Computed values

Task: estimate the WC result for Fe1 Ir1 Pt6 (I4/mmm) (+2% biaxial strain in the (001) plane).
Answer: density of states within about 0.2 eV of the Fermi level 0.919 states/eV per atom, spin polarisation near the Fermi level 13.10 % and largest spin moment on one atom 3.163 μB